First-principles data

Mg₃P₂ [C2/m]
functional: HSE06
calculated electronic band gap: 2.4 eV
observed: Mg3P2 (Ia-3): band gap 1.6 eV (approximate value)

MgBeC [P6₃/mmc]
functional: HSE06
calculated electronic band gap: 1.2 eV

Cs₄CoO₃ [Imm2]
functional: r2SCAN
calculated electronic band gap: 0.2 eV

tetragonal KNbO₃
functional: HSE06
calculated electronic band gap: 2.9 eV